formula	space group	theory	bulk modulus [GPa]
TaSiC2	#160	PBEsol	209
SrHfNi2Bi2	R3m	SevenNet-l3i5 (machine-learned potential)	41
Fe3Sn	#225	MACE-MPA-0 (machine-learned potential)	161
SnGeSeTe	#6	r2SCAN+rVV10	27